formula, space group, case, theory, ionization potential [eV]
monoclinic ZrTiO4 (zirconium titanium oxide), P2/c, "(010)-oriented surface, film thickness 5.1 Å", LAK, 8.49
RbBS2, R-3c, "(10-10) surface, 7.6 Å film", HISS+SOC, 5.71
trigonal RbLiRhF6 (rubidium lithium rhodium fluoride), P312, "(11-20)-oriented surface, film thickness 5.3 Å", HSE06, 8.14
monoclinic ZrBrCl, P21/m, "2D form, number of layers: 1", r2SCAN+D3(BJ), 4.64
orthorhombic Bi3InSe6 (bismuth indium selenide), Cmc21, "(110)-oriented surface, film thickness 8.9 Å", r2SCAN+D3(BJ)-ATM, 5.72
tetragonal BaCa3Se4 (barium calcium selenide), P4/mmm, "(110)-oriented surface, film thickness 12.2 Å", HSE06, 4.90
orthorhombic Ca3FeN3 (calcium iron nitride), Cmcm, "(010)-oriented surface, film thickness 9.9 Å", r²SCAN, 2.06
orthorhombic Ba2Se3 (barium selenide), Cmc21, "(010)-oriented surface, film thickness 8.8 Å", r²SCAN, 5.44